Computed values

[r2SCAN] additional F atom in a-W64B20N16, mean over cells, at the most stable site (remark: a most stable site has a host atom moved to another place, and a lower one may have been missed; a learned potential made the glass): nearest-neighbour distance of F = 2.10 Å, number of host atoms coordinating F = 3